formula	symmetry	system	functional	remark	result
LaCuHf₂N₄	Cmcm, no. 63	O_N defect, equilibrated with the material's decomposition phases, lattice site 4c (0, 0.44, 0.25)	r2SCAN with HSE06 band edges	further charges may be stable	charge-state +1 formation energy (E_F at the VB maximum) 0.38 eV; charge-state 0 formation energy (E_F at the VB maximum) 1.38 eV
HgCd₂O₃	R-3m, no. 166	Mn_Cd defect, μ_i fixed by the host's decomposition phases	r2SCAN with HSE06 band edges	further charges may be stable	charge-state +3 formation energy (E_F at the VB maximum) -0.97 eV; charge-state +2 formation energy (E_F at the VB maximum) -1.69 eV
scheelite-type ZrGeO₄	-	Nb_Zr defect, under the most favorable growth conditions for the defect	r2SCAN with HSE06 band edges	-	charge-state +1 formation energy (E_F at the VB maximum) -2.83 eV; charge-state 0 formation energy (E_F at the VB maximum) 0.86 eV; charge-state -1 formation energy (E_F at the VB maximum) 5.99 eV
Tb₇RhI₁₂	R-3, no. 148	V_Rh defect, under the most favorable growth conditions for the defect	r2SCAN+rVV10 with HSE06 band edges	-	charge-state 0 formation energy (E_F at the VB maximum) 1.12 eV
ordered SrSe₀.₂₅S₀.₇₅	C2/m, no. 12	Seᵢ defect, under the most favorable growth conditions for the defect	r2SCAN+rVV10 with HSE06 band edges	-	charge-state +1 formation energy (E_F at the VB maximum) 1.23 eV; charge-state 0 formation energy (E_F at the VB maximum) 1.61 eV; charge-state -2 formation energy (E_F at the VB maximum) 7.90 eV
Ba₃Hf₂O₇	I4/mmm, no. 139	Hfᵢ defect, under the most favorable growth conditions for the defect	r2SCAN with HSE06 band edges	-	charge-state +2 formation energy (E_F at the VB maximum) -0.28 eV
Bi4SiSe7	P-3m1	Bi vacancy, site 2d at 1/3 2/3 0.15, in the growth that favours it most	r2SCAN+rVV10 with HSE06 band edges	further charges may be stable; By its imaginary polar vibration the perfect crystal would distort at 0 K, and these numbers are for the undistorted form	charge-state +1 formation energy (E_F at the VB maximum) 0.29 eV
MgZrN₂	R-3m, no. 166	Nb_Zr defect, under the most favorable growth conditions for the defect	r2SCAN with HSE06 band edges	-	charge-state +1 formation energy (E_F at the VB maximum) -1.48 eV; charge-state 0 formation energy (E_F at the VB maximum) 0.56 eV
Ca2Al2Hf2O9	Pbcn	Si on Al's site, in the growth that favours it most	r2SCAN with HSE06 band edges	-	charge-state 0 formation energy (E_F at the VB maximum) 1.40 eV
Ba2ZnGe2O7	P-421m	La on Ba's site, in the growth that favours it most	r2SCAN with HSE06 band edges	-	charge-state +1 formation energy (E_F at the VB maximum) -3.08 eV; charge-state -1 formation energy (E_F at the VB maximum) 5.57 eV
SrBi2O4	C2/m	Ni on Bi's site, site 4i at 0.42 0 0.73, in the growth that favours it most	r2SCAN+rVV10 with HSE06 band edges	further charges may be stable	charge-state +3 formation energy (E_F at the VB maximum) 0.78 eV; charge-state +1 formation energy (E_F at the VB maximum) 0.38 eV
beta-TeO₃	-	V_Te defect, μ_i fixed by the host's decomposition phases	r2SCAN with HSE06 band edges	-	charge-state +2 formation energy (E_F at the VB maximum) 3.57 eV
Ag₂Ti₄O₉	C2/m, no. 12	Nb_Ti defect, 4i, frac. coords. 0.39 0 0.14, atomic μ fixed by the host's decomposition phases	r2SCAN with HSE06 band edges	further charges may be stable	charge-state +1 formation energy (E_F at the VB maximum) -0.89 eV; charge-state 0 formation energy (E_F at the VB maximum) 1.86 eV
ordered MgSe₀.₅S₀.₅	R-3m, no. 166	Seᵢ defect, under the most favorable growth conditions for the defect	r2SCAN with HSE06 band edges	further charges may be stable	charge-state 0 formation energy (E_F at the VB maximum) 2.08 eV; charge-state -1 formation energy (E_F at the VB maximum) 5.37 eV; charge-state -2 formation energy (E_F at the VB maximum) 8.35 eV
LiBa₂ReN₄	P2₁/m, no. 11	La_Ba defect, 2e (0.76, 0.25, 0.95), under optimal growth conditions for forming this defect	r2SCAN with HSE06 band edges	further charges may be stable	charge-state 0 formation energy (E_F at the VB maximum) 0.52 eV
AgGa₃As₂Se₂	P-4m2, no. 115	Mn_Ga defect, Wyckoff 2f, x = 0.5, y = 0.5, z = 0.26, most favourable chemical potentials for this defect	r2SCAN with HSE06 band edges	-	charge-state 0 formation energy (E_F at the VB maximum) 0.81 eV; charge-state -1 formation energy (E_F at the VB maximum) 1.10 eV